First-principles data

Task: estimate the rev-vdW-DF2 result for Hdmpd adsorbed on Ru(10-11) (Hdmpd: 2,4-dimethyl-1,3-pentadiene).
Answer: shortest bond from adsorbate C to surface Ru 2.18 Å, shortest bond from adsorbate H to surface Ru 1.98 Å, C-H bond length within the adsorbate 1.15 Å and longest C-C bond length within the adsorbate 1.52 Å